First-principles data

| Compound | Case | Method | Remark | ΔE_removal at the most favorable site found, with any ligands drawn from the surface [eV] |
|---|---|---|---|---|
| AlN(0001) surface with 3/4 ML NH2 and 1/4 ML NH3 atop Al, after substitution of Br for 9.0 NH2 per nm² | removal of one surface atom as AlBr3(g), 1.00 nm² supercell | rev-vdW-DF2//r2SCAN+rVV10 | not checked against measurements; a rebuilt layer, which a real surface needn't reach; an upper bound; the polar slab has an unscreened field | 1.15 |
| S-covered Nb(110) at a coverage of 13.0 S atoms/nm², starting from the clean surface | removal of one surface atom as Nb(g), 0.92 nm² supercell | rev-vdW-DF2//r2SCAN+rVV10 | not checked against measurements; a rebuilt layer, which a real surface needn't reach; an upper bound | 8.44 |
| HF-covered Si(111)-(2×2) adatom–rest-atom reconstruction (5.9 HF per nm², starting from the bare surface) | removal of one surface atom as SiF2(g), 1.53 nm² supercell | r2SCAN+rVV10 | not checked against measurements; a rebuilt layer, which a real surface needn't reach; an upper bound | 2.38 |
| initially bare rutile GeO2(110), after replacing 2.8 O per nm² by 2 F each | removal of one surface atom as GeF4(g), 1.07 nm² cell | HSE06//r2SCAN+rVV10 | not checked against measurements; an upper bound; sensitive to the slab's thickness | 3.23 |
| La2O3(0001) (hexagonal), starting from the bare surface, with 5.8 O per square nanometre exchanged for 2 Cl apiece | removal of one surface atom as LaCl3(g), 1.20 nm² supercell | HSE06//r2SCAN+rVV10 | not checked against measurements; a rebuilt layer, which a real surface needn't reach; an upper bound | 5.16 |
| restructured a-Si3N4 bearing F and NH, with 1.7 HF nm⁻² adsorbed | removal of one surface atom as NH3(g), 1.16 nm² supercell | rev-vdW-DF2//r2SCAN+rVV10 | not checked against measurements; a rebuilt layer, which a real surface needn't reach; an upper bound; one patch of a glass that a learned potential made | 3.18 |
| initially bare 4H-SiC(11-20), after adsorbing 29.8 O per nm² | removal of one surface atom as CO2(g), 1.07 nm² cell | HSE06//r2SCAN+rVV10 | not checked against measurements; a rebuilt layer, which a real surface needn't reach; an upper bound | -0.24 |
| InP(110) surface carrying 12.2 adsorbed oxygen atoms per nm², with no adsorbates beforehand | removal of one surface atom as InO(g), 1.47 nm² supercell | HSE06//r2SCAN+rVV10 | not checked against measurements; a rebuilt layer, which a real surface needn't reach; an upper bound | 5.03 |
| initially bare monoclinic WO3(001), after adsorbing 2.8 HBr per nm² | removal of one surface atom as H2O(g), 1.08 nm² cell | rev-vdW-DF2//r2SCAN+rVV10 | not checked against measurements; an upper bound | 1.09 |
| rearranged form of amorphous Ta2O5 with OH, after adsorbing 1.6 HCl per nm² | removal of one surface atom as H2O(g), 1.27 nm² cell | r2SCAN+rVV10 | not checked against measurements; an upper bound; one patch of a glass that a learned potential made; the starting surface has a lower form | 0.81 |
| Si0.5Ge0.5(100)-p(2×2) buckled dimers + 3.3 H/nm² (adsorbed on the bare surface) | removal of one surface atom as GeH(g), 1.23 nm² supercell | r2SCAN+rVV10 | not checked against measurements; an upper bound; one random arrangement of the alloy | 5.92 |
| O-covered Ir(111) at a coverage of 3.9 O atoms/nm², starting from the clean surface | removal of one surface atom as Ir(g), 0.76 nm² supercell | r2SCAN+rVV10 | not checked against measurements; an upper bound | 8.87 |
| OH-terminated a-Al2O3 (rearranged) after substitution of Cl for 3.6 OH per nm² | removal of one surface atom as AlCl3(g), 1.11 nm² supercell | rev-vdW-DF2//r2SCAN+rVV10 | not checked against measurements; a rebuilt layer, which a real surface needn't reach; an upper bound; one patch of a glass that a learned potential made | 5.68 |
| HF-loaded (5.7 per nm²) GaN(0001) with 75 % F coverage relative to top-layer Ga | removal of one surface atom as GaF3(g), 1.05 nm² supercell | rev-vdW-DF2//r2SCAN+rVV10 | not checked against measurements; a rebuilt layer, which a real surface needn't reach; an upper bound; the polar slab has an unscreened field | 3.40 |
| initially bare cubic TaN(100), after adsorbing 10.4 O per nm² | removal of one surface atom as Ta(g), 0.77 nm² cell | r2SCAN+rVV10 | not checked against measurements; a lower structure may exist; a rebuilt layer, which a real surface needn't reach; an upper bound; r2SCAN+rVV10's magnetism here may be an artefact; the slab may be too thin; the starting surface has a lower form | 10.37 |
| S-covered Mo(211) at a coverage of 4.1 S atoms/nm², starting from the clean surface | removal of one surface atom as Mo(g), 0.97 nm² supercell | r2SCAN+rVV10 | not checked against measurements; an upper bound; r2SCAN+rVV10's magnetism here may be an artefact | 6.81 |
| initially bare Ag(111), after adsorbing 6.9 Br per nm² | removal of one surface atom as AgBr(g), 0.86 nm² cell | r2SCAN+rVV10 | not checked against measurements; a rebuilt layer, which a real surface needn't reach; an upper bound | 2.32 |
| initially adsorbate-free CoSi2(111) with an outermost Si-Co-Si trilayer, bearing 0.9 adsorbed N atoms per nm² | removal of one surface atom as Co(g), 1.10 nm² supercell | rev-vdW-DF2//r2SCAN+rVV10 | not checked against measurements; a rebuilt layer, which a real surface needn't reach; an upper bound; r2SCAN+rVV10's magnetism here may be an artefact | 5.83 |
| H-saturated Ge(111) (one H bonded to each top Ge atom) after 1.6 HF per nm² have been adsorbed | removal of one surface atom as GeF2(g), 1.25 nm² supercell | HSE06//r2SCAN+rVV10 | not checked against measurements; a rebuilt layer, which a real surface needn't reach; an upper bound | 2.62 |
| O-covered Ta(110) at a coverage of 13.0 O atoms/nm², starting from the clean surface | removal of one surface atom as TaO2(g), 0.92 nm² supercell | RPBE//r2SCAN+rVV10 | not checked against measurements; an upper bound | 5.79 |
| initially bare tetragonal SrTiO3(001), SrO-ended, after adsorbing 2.5 HBr per nm² | removal of one surface atom as SrBr2(g), 1.21 nm² cell | RPBE//r2SCAN+rVV10 | not checked against measurements; an upper bound | 2.69 |
| rearranged form of bare C54-TiSi2(001), after adsorbing 15.3 Br per nm² | removal of one surface atom as SiBr4(g), 1.57 nm² cell | RPBE//r2SCAN+rVV10 | not checked against measurements; a lower structure may exist; a rebuilt layer, which a real surface needn't reach; an upper bound; r2SCAN+rVV10's magnetism here may be an artefact | -0.98 |
| (110) face of W carrying half a monolayer of O adatoms in threefold hollows with 2×1 periodicity, following adsorptive uptake of 7.1 Cl per nm² | removal of one surface atom as WOCl4(g), 1.13 nm² supercell | r2SCAN+rVV10 | not checked against measurements; a rebuilt layer, which a real surface needn't reach; an upper bound | 6.00 |
| hydroxylated bixbyite Y2O3(111), with 3.1 bridging OH per nm², after adsorbing 3.1 HCl per nm² | removal of one surface atom as H2O(g), 1.94 nm² cell | RPBE//r2SCAN+rVV10 | not checked against measurements; a rebuilt layer, which a real surface needn't reach; an upper bound | 0.42 |
| ZrN(100), starting from the clean surface, with 1.2 N per nm² each exchanged for 2 O | removal of one surface atom as Zr(g), 0.84 nm² supercell | RPBE//r2SCAN+rVV10 | not checked against measurements; an upper bound | 7.57 |
| initially clean m-ZrO2(001) with 5.6 HBr/nm² adsorbed (rearranged structure) | removal of one surface atom as ZrBr4(g), 1.07 nm² supercell | r2SCAN+rVV10 | not checked against measurements; a rebuilt layer, which a real surface needn't reach; an upper bound | 4.19 |
| initially bare GaAs(110), after adsorbing 11.8 Cl per nm² | removal of one surface atom as AsCl3(g), 1.35 nm² cell | HSE06//r2SCAN+rVV10 | not checked against measurements; a rebuilt layer, which a real surface needn't reach; an upper bound | 1.76 |
| initially bare TiN(100), after adsorbing 16.8 S per nm² | removal of one surface atom as Ti(g), 0.71 nm² cell | rev-vdW-DF2//r2SCAN+rVV10 | not checked against measurements; a rebuilt layer, which a real surface needn't reach; an upper bound; the slab may be too thin | 10.90 |
| α-cristobalite SiO2(101) in reconstructed form, with surface NH2, after adsorption of 4.9 HF per nm² | removal of one surface atom as H2O(g), 1.63 nm² supercell | HSE06//r2SCAN+rVV10 | not checked against measurements; an upper bound; the surface is metastable, as it has a lower form | 4.10 |
| diamond(100)-(2×1), with one H on each dimer atom, after replacing 7.9 H per nm² by Cl | removal of one surface atom as CCl4(g), 1.01 nm² cell | r2SCAN+rVV10 | not checked against measurements; an upper bound | 9.68 |
| initially bare anatase TiO2(001), after replacing 5.5 O per nm² by 2 Cl each | removal of one surface atom as TiCl4(g), 1.28 nm² cell | HSE06//r2SCAN+rVV10 | not checked against measurements; a rebuilt layer, which a real surface needn't reach; an upper bound; the starting surface has a lower form | -0.51 |
| initially bare Cu2O(111) surface at HBr coverage of 9.7 nm⁻² | removal of one surface atom as CuBr(g), 1.24 nm² supercell | RPBE//r2SCAN+rVV10 | not checked against measurements; a rebuilt layer, which a real surface needn't reach; an upper bound | 1.49 |